4H-ZnSe [P63mc]
functional: PBEsol
density: 5.363 g/cm³
mean distance to the nearest neighbour: 2.438 Å
lattice constant a: 3.980 Å
lattice constant c: 13.03 Å
mean distance from Se to its 4 nearest neighbours: 2.439 Å
measured: ZnSe (F-43m): density 5.27 g/cm³ (Irtran 4)